Computed values

Q: What does DD-RSH-CAM give for Ag2GaBiGeO6 (C2)?
A: The onset of strong absorption (10 per μm) is 4.911 eV, the reflectance at 589 nm is 11.77 %, the refractive index at 589 nm is 2.044, the extinction coefficient at 589 nm is 0.000, the refractive index at 193 nm is 2.612 and the extinction coefficient at 193 nm is 0.632.

Q: What does TASK give for Sr3PSb (Pmmn)?
A: The onset of strong absorption (10 per μm) is 2.757 eV, the reflectance at 589 nm is 22.83 %, the refractive index at 589 nm is 2.828, the extinction coefficient at 589 nm is 0.079, the refractive index at 193 nm is 1.780 and the extinction coefficient at 193 nm is 1.632.

Task: estimate the N12-SX result for AuCuBi2O2S2 (P-4m2) (on the lattice of AgCuBi2O2S2).
Answer: onset of strong absorption (10 per μm) 2.081 eV, reflectance at 589 nm 35.17 %, refractive index at 589 nm 3.840, extinction coefficient at 589 nm 0.516, refractive index at 193 nm 2.475 and extinction coefficient at 193 nm 2.165

Task: estimate the r2SCAN+D3(BJ) result for C3H3BrO2 (Cmc21) (at 2 GPa).
Answer: onset of strong absorption (10 per μm) 3.052 eV, reflectance at 589 nm 12.88 %, refractive index at 589 nm 2.120, extinction coefficient at 589 nm 0.000, refractive index at 193 nm 1.817 and extinction coefficient at 193 nm 0.871

Task: estimate the r2SCAN result for VCoNiSi3 (R3m) (+2.25% uniaxial strain along [1-100], other dimensions held).
Answer: onset of strong absorption (10 per μm) 1.193 eV, reflectance at 589 nm 51.13 %, refractive index at 589 nm 4.699, extinction coefficient at 589 nm 2.446, refractive index at 193 nm 1.757 and extinction coefficient at 193 nm 2.595

Task: estimate the HSE06 result for RhSnS (P21/c).
Answer: onset of strong absorption (10 per μm) 1.201 eV, reflectance at 589 nm 46.43 %, refractive index at 589 nm 4.473, extinction coefficient at 589 nm 1.856, refractive index at 193 nm 1.497 and extinction coefficient at 193 nm 2.100

Task: estimate the HSE06 result for chalcopyrite CdGeP2 (I-42d) (+0.8% biaxial strain in the (110) plane).
Answer: onset of strong absorption (10 per μm) 2.594 eV, reflectance at 589 nm 31.23 %, refractive index at 589 nm 3.527, extinction coefficient at 589 nm 0.149, refractive index at 193 nm 1.986 and extinction coefficient at 193 nm 2.509
Experimentally, unstrained CdGeP2 (chalcopyrite, I-42d) has a refractive index of 3.15 (at 10600 nm).

Q: What does r2SCAN give for ScNaS2O8 (C2/m)?
A: The onset of strong absorption (10 per μm) is 5.313 eV, the reflectance at 589 nm is 6.335 %, the refractive index at 589 nm is 1.673, the extinction coefficient at 589 nm is 0.000, the refractive index at 193 nm is 1.590 and the extinction coefficient at 193 nm is 0.040.
In the lab, ScNaS2O8 (β) shows a refractive index of 1.569 (single crystal, at 589 nm, greatest principal value).

Task: estimate the r2SCAN result for Na2TaVS4 (P-62m).
Answer: onset of strong absorption (10 per μm) 1.386 eV, reflectance at 589 nm 40.11 %, refractive index at 589 nm 2.759, refractive index at 193 nm 2.161 and extinction coefficient at 193 nm 1.610

Task: estimate the PBEsol result for CuSO4 (C2/c).
Answer: onset of strong absorption (10 per μm) 1.610 eV, reflectance at 589 nm 10.89 %, refractive index at 589 nm 1.826, extinction coefficient at 589 nm 0.458, refractive index at 193 nm 1.944 and extinction coefficient at 193 nm 0.062
As measured, CuSO4 (orthorhombic) has a refractive index of 1.739 (single value listed).

Q: What does HSE06 give for Li4SnSiS6 (P1) (+1.5% uniaxial strain along [100])?
A: The onset of strong absorption (10 per μm) is 3.939 eV, the reflectance at 589 nm is 13.41 %, the refractive index at 589 nm is 2.155, the extinction coefficient at 589 nm is 0.000, the refractive index at 193 nm is 2.661 and the extinction coefficient at 193 nm is 1.096.

Q: What does PBEsol give for TlAgMnSnCl6 (R3) (on the lattice of TlAgMnSnBr6)?
A: The onset of strong absorption (10 per μm) is 2.865 eV, the reflectance at 589 nm is 16.08 %, the refractive index at 589 nm is 2.339, the extinction coefficient at 589 nm is 0.000, the refractive index at 193 nm is 1.801 and the extinction coefficient at 193 nm is 1.250.

Q: What does GW (G0W0@PBEsol) give for rhombohedral S (R-3) (-1.5% biaxial strain in the (11-20) plane)?
A: The onset of strong absorption (10 per μm) is 4.575 eV, the reflectance at 589 nm is 16.48 %, the refractive index at 589 nm is 2.366, the extinction coefficient at 589 nm is 0.000, the refractive index at 193 nm is 2.259 and the extinction coefficient at 193 nm is 1.499.
Experimentally, unstrained S (α, orthorhombic, Fddd) has a refractive index of 2.0377 (at 589 nm, orthorhombic).

Task: estimate the rev-vdW-DF2 result for WSI4 (P-1).
Answer: onset of strong absorption (10 per μm) 0.847 eV, reflectance at 589 nm 39.10 %, refractive index at 589 nm 2.759, extinction coefficient at 589 nm 1.998, refractive index at 193 nm 1.981 and extinction coefficient at 193 nm 0.870

Task: estimate the HSE06 result for PbZrO3 (R-3c) (+1.5% shear strain between [1-100] and [0001]).
Answer: onset of strong absorption (10 per μm) 4.485 eV, reflectance at 589 nm 16.12 %, refractive index at 589 nm 2.342, extinction coefficient at 589 nm 0.000, refractive index at 193 nm 2.921 and extinction coefficient at 193 nm 1.518
When unstrained PbZrO3 (Pbam) is measured, the refractive index is 2.2 (at 589 nm, greatest principal value).

Task: estimate the HSE06 result for Pd2Se3 (Cmcm).
Answer: onset of strong absorption (10 per μm) 1.707 eV, reflectance at 589 nm 41.11 %, refractive index at 589 nm 4.210, extinction coefficient at 589 nm 1.205, refractive index at 193 nm 1.690 and extinction coefficient at 193 nm 1.630

Task: estimate the mBJ result for YGeTaO6 (P312) (-1% biaxial strain in the (0001) plane).
Answer: onset of strong absorption (10 per μm) 5.668 eV, reflectance at 589 nm 9.865 %, refractive index at 589 nm 1.916, extinction coefficient at 589 nm 0.000, refractive index at 193 nm 2.284 and extinction coefficient at 193 nm 0.960

Q: What does HSE06 give for ordered LuTa0.5Nb0.5O4 (P2)?
A: The onset of strong absorption (10 per μm) is 5.709 eV, the reflectance at 589 nm is 14.16 %, the refractive index at 589 nm is 2.207, the extinction coefficient at 589 nm is 0.000, the refractive index at 193 nm is 2.964 and the extinction coefficient at 193 nm is 0.841.

Task: estimate the HSE06 result for orthorhombic CsPbBr3 (-1.6% uniaxial strain along [010]).
Answer: onset of strong absorption (10 per μm) 4.648 eV, reflectance at 589 nm 11.50 %, refractive index at 589 nm 2.026, extinction coefficient at 589 nm 0.000, refractive index at 193 nm 1.799 and extinction coefficient at 193 nm 1.515

Q: What does mBEEF give for beta-BeO (+2% biaxial strain in the (100) plane)?
A: The onset of strong absorption (10 per μm) is 8.865 eV, the reflectance at 589 nm is 6.048 %, the refractive index at 589 nm is 1.652, the extinction coefficient at 589 nm is 0.000, the refractive index at 193 nm is 1.775 and the extinction coefficient at 193 nm is 0.000.
In the lab, unstrained BeO (P63mc) shows a refractive index of 1.724 (at 589 nm).

Task: estimate the LDA result for MgTe (F-43m) (-1.5% uniaxial strain along [111]).
Answer: onset of strong absorption (10 per μm) 3.444 eV, reflectance at 589 nm 22.07 %, refractive index at 589 nm 2.772, extinction coefficient at 589 nm 0.000, refractive index at 193 nm 1.428 and extinction coefficient at 193 nm 2.534

Task: estimate the r2SCAN result for InGaAl4As4P2 (Cm).
Answer: onset of strong absorption (10 per μm) 2.920 eV, reflectance at 589 nm 29.59 %, refractive index at 589 nm 3.383, extinction coefficient at 589 nm 0.085, refractive index at 193 nm 1.397 and extinction coefficient at 193 nm 2.782

Q: What does PBEsol give for CdBe2S3 (Cc)?
A: The onset of strong absorption (10 per μm) is 3.738 eV, the reflectance at 589 nm is 20.34 %, the refractive index at 589 nm is 2.643, the extinction coefficient at 589 nm is 0.000, the refractive index at 193 nm is 2.987 and the extinction coefficient at 193 nm is 2.178.

Task: estimate the PBEsol result for KTlCa2Br6 (R3).
Answer: onset of strong absorption (10 per μm) 4.367 eV, reflectance at 589 nm 11.28 %, refractive index at 589 nm 2.011, extinction coefficient at 589 nm 0.000, refractive index at 193 nm 1.613 and extinction coefficient at 193 nm 1.351

Task: estimate the PBEsol result for BeZn3TeS3 (R3m) (Cm order with 50% unlike pairs).
Answer: onset of strong absorption (10 per μm) 3.191 eV, reflectance at 589 nm 23.30 %, refractive index at 589 nm 2.864, extinction coefficient at 589 nm 0.074, refractive index at 193 nm 2.081 and extinction coefficient at 193 nm 2.515

Q: What does rev-vdW-DF2 give for 2H-WTe2 (P63/mmc) (at 1 GPa)?
A: The onset of strong absorption (10 per μm) is 1.368 eV, the reflectance at 589 nm is 47.56 %, the refractive index at 589 nm is 4.854, the extinction coefficient at 589 nm is 1.659, the refractive index at 193 nm is 1.638 and the extinction coefficient at 193 nm is 2.165.

Q: What does r2SCAN-L give for SrW2S6 (C2/m)?
A: The onset of strong absorption (10 per μm) is 1.125 eV, the reflectance at 589 nm is 31.94 %, the refractive index at 589 nm is 3.032, the extinction coefficient at 589 nm is 1.250, the refractive index at 193 nm is 1.727 and the extinction coefficient at 193 nm is 1.625.

Q: What does HSE06 give for Li3BiO4 (I-43m) (on the lattice of Li3NbO4)?
A: The onset of strong absorption (10 per μm) is 3.822 eV, the reflectance at 589 nm is 10.94 %, the refractive index at 589 nm is 1.988, the extinction coefficient at 589 nm is 0.000, the refractive index at 193 nm is 1.839 and the extinction coefficient at 193 nm is 0.487.

Q: What does HSE06 give for Li2AgF3 (P-3m1)?
A: The onset of strong absorption (10 per μm) is 5.610 eV, the reflectance at 589 nm is 4.798 %, the refractive index at 589 nm is 1.561, the extinction coefficient at 589 nm is 0.000, the refractive index at 193 nm is 1.752 and the extinction coefficient at 193 nm is 0.415.

Q: What does B3PW91 give for SiNH6F (R3m) (at 2 GPa)?
A: The onset of strong absorption (10 per μm) is 8.493 eV, the reflectance at 589 nm is 4.681 %, the refractive index at 589 nm is 1.552, the extinction coefficient at 589 nm is 0.000, the refractive index at 193 nm is 1.717 and the extinction coefficient at 193 nm is 0.000.

Task: estimate the evGW0@PBEsol result for Ag2CdSiSe4 (Pmn21).
Answer: onset of strong absorption (10 per μm) 2.984 eV, reflectance at 589 nm 22.73 %, refractive index at 589 nm 2.808, extinction coefficient at 589 nm 0.184, refractive index at 193 nm 2.233 and extinction coefficient at 193 nm 1.647

Task: estimate the PBEsol result for BaInCuS3 (Cmcm).
Answer: onset of strong absorption (10 per μm) 1.764 eV, reflectance at 589 nm 26.59 %, refractive index at 589 nm 3.001, extinction coefficient at 589 nm 0.586, refractive index at 193 nm 2.089 and extinction coefficient at 193 nm 2.133